Calculated properties

cubic Sr₄MgFe₃O₁₂ (space group Im-3m, cubic) was studied in HSE, where its maximum absolute local magnetic moment on Fe (atomic-sphere integration) equals 3.03 μ_B.
Within HSE, tetragonal Sr₂MnF₆ (space group P4₂/mnm, tetragonal) is found to have a maximum absolute local magnetic moment on Mn (atomic-sphere integration) of 4.30 μ_B.
Within HSE, triclinic MgNiP₂O₇ (space group P-1, triclinic) is found to have a maximum absolute local magnetic moment on Ni (atomic-sphere integration) of 1.73 μ_B.
Within HSE, rhombohedral AlTiV₂O₆ (space group R3, rhombohedral) is found to have a maximum absolute local magnetic moment on V (atomic-sphere integration) of 2.01 μ_B and a maximum absolute local magnetic moment on Ti (atomic-sphere integration) of 0.13 μ_B.